PBE predicts that a 2D slab of CuAlI₄ (in-plane ε_xx = ε_yy = -0.5%) has a frequency of the lowest Γ-point optical mode (negative values denote imaginary frequencies) of -30.78 cm^-1.